First-principles data

crystal; symmetry; case; experimental value; functional; remark; result
NaCuO; Cmme; on the lattice of AgCuO; -; HSEsol; -; calculated electronic band gap 2.80 eV
ordered Ga0.5Al0.5N; I-42d; -; -; DFT-PBEsol; -; calculated electronic band gap 2.85 eV
Cs2CuF6; Fm-3m; -1% uniaxial strain along [111]; -; DFT-PBE; -; "electronic DOS in a window of about ±0.2 eV centered on the Fermi energy 0.604 states/eV per atom; spin polarization near the Fermi level 99.99 %; largest atomic spin magnetic moment 0.482 μB; strain energy 0.282 meV per atom; uniaxial stress σ (positive in tension) -0.163 GPa"
GaBiO4; P3121; -; -; MACE-MPA-0 (machine-learned potential); -; "stiffness matrix element C44 1.94 GPa; Poisson's ratio (Hill) 0.405; aggregate compressional wave velocity VP 2.307 km s⁻¹; transverse wave speed cT in a polycrystalline solid 0.923 km s⁻¹; Debye temperature ΘD from the average sound velocity 122.3 K"
open-framework Si (Si24); -; -3% biaxial strain in the (100) plane; unstrained Si (phase not stated): electron mass = 0.19 m_e (light electrons (smaller of two masses)); DFT-PBE; doubtful: the gap is so narrow that the bands may be inverted; electron effective mass 0.29 m0
ordered Ga0.8Al0.2N; R-3m; -; -; PET-MAD-S 1.6 (machine-learned potential); -; "stiffness matrix element C44 133.6 GPa; Poisson's ratio (Hill) 0.240; aggregate compressional wave velocity VP 8.230 km s⁻¹; transverse wave speed cT in a polycrystalline solid 4.816 km s⁻¹; Debye temperature ΘD from the average sound velocity 760.3 K"
spherocobaltite (CoCO3); -; -; -; DFT-PBEsol; not the ground state; largest atomic spin magnetic moment 2.503 μB
MAB phase Mo2AlB2; Cmmm; -; -; AM05; -; electronic DOS in a window of about ±0.2 eV centered on the Fermi energy 0.390 states/eV per atom
HfZrSi2O8; I-4m2; -; -; DFT-PBEsol; -; formation energy -3.29 eV atom⁻¹
MoReS2Se2; Cm; +1.6% biaxial strain in the (100) plane, other dimensions held; -; LAK; -; electronic DOS in a window of about ±0.2 eV centered on the Fermi energy 0.436 states/eV per atom
HfGeTe4; Cmc21; +1.5% biaxial strain in the (010) plane, other dimensions held; -; HSE06@PBE; -; calculated minimum direct band gap 0.607 eV
ordered TiGe0.25Si1.75; C2; +1% uniaxial strain along [001]; -; DFT-r2SCAN; -; mean atomic volume 14.3 Å^3/atom
AgAu2Sn; Pmm2; +3.6% uniaxial strain along [010]; -; DFT-PBEsol; -; electronic DOS in a window of about ±0.2 eV centered on the Fermi energy 0.284 states/eV per atom
TlAl7; R-3m; -; -; DFT (LDA); -; mean atomic volume 17.7 Å^3/atom
HfSiO4; P21; -; -; DFT-PBEsol; -; average distance from the Si site to its 7 nearest neighbors 2.064 Å
ordered CdSe0.4Te0.6; I-4m2; at 3 GPa; -; DFT-PBEsol; -; electron effective mass 0.07 m0